TaNbAsP (Cm), +1.5% uniaxial strain along [010] / PET-OMAD-S (machine-learned potential) / cell volume per atom: 16.4 Å³ per atom
ordered Hf0.5Zr0.5Ge0.5Si0.5O4 (I-4, No. 82), +0.75% uniaxial strain along [100] / DFT (r2SCAN) / calculated minimum direct band gap: 4.730 eV
HfTeSe2, two-dimensional (2D) nanosheet / DFT-PBEsol / average DOS within approximately ±0.2 eV of the Fermi level: 0.117 states/eV per atom
HfZrTiN3 (P3m1, No. 156), +1% uniaxial strain along [0001], other dimensions held / DFT-PBE / average DOS within approximately ±0.2 eV of the Fermi level: 0.361 states/eV per atom / ΔE vs. the undeformed cell: 1.366 meV/atom / uniaxial tensile stress (negative in compression): 4.103 GPa
Bi2O2Se (I4/mmm) / MACE-MPA-0+D3(BJ) (machine-learned potential) (remark: without LO-TO splitting) / maximum zone-center phonon frequency (no LO-TO splitting): 430 1/cm
ordered GaSe0.25S0.75 (P3m1, No. 156), +0.75% biaxial strain in the (0001) plane / DFT-PBE / calculated energy gap: 1.15 eV
LaGa6 (Pm-3m, No. 221) / DFT (r2SCAN) (remark: doubtful: the cell is unstable against strain in DFT) / elastic stiffness coefficient c11: 114.8 GPa / elastic stiffness coefficient c12: 14.80 GPa / elastic stiffness coefficient c44: -22.73 GPa
NbWMo5 (Fmm2) / PET-OMAD-S (machine-learned potential) / formation energy per atom: -0.02 eV per atom